DFT results

Formula	System	Theory	Remark	Result
hydroxylated (001) surface of monoclinic HfO$_2$ with 7.6 bridging OH groups per nm²	Cl atom (in Cl5Si2; bonded to Si, and to Hf of the surface; accepting an H bond from O) of the adsorbed product of the step O-H* + Si2Cl6 → O-Si(SiCl3)Cl2* + HCl (SiCl3 = trichlorosilyl), coverage 0.95 per nm²	HSE06 ΔSCF on r²SCAN+rVV10 geometries	not checked against measurements; the product may have lower forms	core-level Cl 2p3/2 binding-energy shift (relative to Cl bonded to Si in gaseous Si2Cl6) -2.53 eV
AlN(10-10) with one NH$_2$ adsorbed at each top-layer Al site and one H at each top-layer N site	Cl atom (bonded to Zr; one of 4 alike) of intact adsorbed ZrCl4, coverage 1.08 per nm²	HSE06 ΔSCF on r²SCAN+rVV10 geometries	not checked against measurements	core-level Cl 2p3/2 binding-energy shift (relative to Cl bonded to Zr in gaseous ZrCl4) -3.54 eV
Ir(111)-(2×2) with 0.25 ML of O in fcc sites	Cl atom (in Cl4Nb; bonded to Nb) of reacted NbCl5 (split into Cl4Nb (on Ir and O) and Cl (on Ir)), coverage 0.98 per nm²	r²SCAN ΔSCF on r²SCAN+rVV10 geometries	not checked against measurements; other products may be lower	core-level Cl 2p3/2 binding-energy shift (relative to Cl bonded to Nb in gaseous NbCl5, a mean over 5 such atoms, after adding the adsorbate-free surface's work function) -2.60 eV; initial-state part of the Cl 2p3/2 shift (relative to Cl bonded to Nb in gaseous NbCl5, a mean over 5 such atoms, after adding the adsorbate-free surface's work function) -0.72 eV; final-state (screening) part of the Cl 2p3/2 shift (relative to Cl bonded to Nb in gaseous NbCl5, a mean over 5 such atoms, after adding the adsorbate-free surface's work function) -1.88 eV
hydroxylated (0001) surface of α-Al$_2$O$_3$ with a bridging OH density of 15.3 nm⁻²	Cl atom (in Cl2Si; bonded to Si; accepting an H bond from O; Cl-Si 2.23 Å) of the adsorbed product of the step O-H* + O-SiCl3* → (O)2SiCl2* + HCl (earlier: SiCl4 binds at O-H and loses Cl as HCl), coverage 0.73 per nm²	r²SCAN ΔSCF on r²SCAN+rVV10 geometries	not checked against measurements; the product may have lower forms	core-level Cl 2p3/2 binding-energy shift (relative to Cl bonded to Si in gaseous SiCl4) -4.08 eV; initial-state part of the Cl 2p3/2 shift (relative to Cl bonded to Si in gaseous SiCl4) -2.98 eV; final-state (screening) part of the Cl 2p3/2 shift (relative to Cl bonded to Si in gaseous SiCl4) -1.10 eV
a-SiO$_2$ with 2.1 OSiMe3/nm² and 2.1 OH/nm²	Cl atom (bonded to Si of the surface) of reacted BCl3 (split into CH3BCl2 (with CH3 from the slab, with no bond to the surface) and Cl (on Si)), coverage 0.69 per nm²	HSE06 ΔSCF on r²SCAN+rVV10 geometries	not checked against measurements; one small patch, and a learned potential made the glass; the surface is metastable, as it has a lower form; other products may be lower	core-level Cl 2p3/2 binding-energy shift (relative to Cl bonded to B in gaseous BCl3) -2.34 eV
clean Ge(100)-p(2×2) surface with asymmetric dimers	Cl atom (in Cl2Si; bonded to Si; one of 2 alike) of the adsorbed product of the step SiCl3* → SiCl2* + Cl* (earlier: Si2Cl6 dissociates at its bond to SiCl3; SiCl3 = trichlorosilyl), coverage 0.78 per nm²	PBEsol ΔSCF on r²SCAN+rVV10 geometries	not checked against measurements; the product may have lower forms	core-level Cl 2p3/2 binding-energy shift (relative to Cl bonded to Si in gaseous Si2Cl6) -2.56 eV
hydroxylated monoclinic ZrO2(-111), with 4.5 bridging OH per nm²	Cl atom (bonded to Ta; accepting 2 H bonds from O; one of 3 alike) of intact adsorbed TaCl5, coverage 0.75 per nm²	r²SCAN ΔSCF on r²SCAN+rVV10 geometries	not checked against measurements; a bond of the surface opens	core-level Cl 2p3/2 binding-energy shift (relative to Cl bonded to Ta in gaseous TaCl5, a mean over 5 such atoms) -2.29 eV; initial-state part of the Cl 2p3/2 shift (relative to Cl bonded to Ta in gaseous TaCl5, a mean over 5 such atoms) -1.29 eV; final-state (screening) part of the Cl 2p3/2 shift (relative to Cl bonded to Ta in gaseous TaCl5, a mean over 5 such atoms) -1.00 eV
pristine rutile TiO$_2$(110)	Cl atom (in ClMoO2; bonded to Mo) of reacted MoO2Cl2 (split into ClMoO2 (on O and Ti) and Cl (on Ti)), coverage 0.87 per nm²	r²SCAN ΔSCF on r²SCAN+rVV10 geometries	not checked against measurements; other products may be lower	core-level Cl 2p3/2 binding-energy shift (relative to Cl bonded to Mo in gaseous MoO2Cl2) -1.11 eV; initial-state part of the Cl 2p3/2 shift (relative to Cl bonded to Mo in gaseous MoO2Cl2) 0.21 eV; final-state (screening) part of the Cl 2p3/2 shift (relative to Cl bonded to Mo in gaseous MoO2Cl2) -1.32 eV